Calculated properties

HSEsol gives CsErZnSe3 (Cmcm) a high-frequency dielectric constant ε∞ of 4.98, a lowest zone-center optical phonon frequency of 34 1/cm and a highest Γ-point phonon frequency including LO–TO splitting of 250 1/cm.
r²SCAN predicts that CaCdF4 (#123) has a high-frequency dielectric constant ε∞ of 2.41.
HSE gives LuYO2(O2) (Cm) a high-frequency dielectric constant ε∞ of 3.65, a lowest zone-center optical phonon frequency of 123 1/cm and a highest Γ-point phonon frequency including LO–TO splitting of 995 1/cm.
r2SCANh predicts that Y2HgO4 (Fd-3m) has a high-frequency dielectric constant ε∞ of 4.26, a lowest zone-center optical phonon frequency of 64 1/cm and a highest Γ-point phonon frequency including LO–TO splitting of 560 1/cm.
r²SCAN gives Sr3MoN4 (#15) a high-frequency dielectric constant ε∞ of 4.83, a lowest zone-center optical phonon frequency of 62 1/cm and a highest Γ-point phonon frequency including LO–TO splitting of 871 1/cm.
HSE predicts that β-Ba2TiO4 has a high-frequency dielectric constant ε∞ of 3.47, a lowest zone-center optical phonon frequency of 48 1/cm and a highest Γ-point phonon frequency including LO–TO splitting of 838 1/cm.
r²SCAN gives Cd2Si2As3P (C2) a high-frequency dielectric constant ε∞ of 10.89, a lowest zone-center optical phonon frequency of 55 1/cm, a highest Γ-point phonon frequency including LO–TO splitting of 467 1/cm and a largest eigenvalue of the static dielectric tensor of 13.6.
HSEsol gives Zn4TeS3 (#31) a high-frequency dielectric constant ε∞ of 5.83, a lowest zone-center optical phonon frequency of 56 1/cm and a highest Γ-point phonon frequency including LO–TO splitting of 345 1/cm.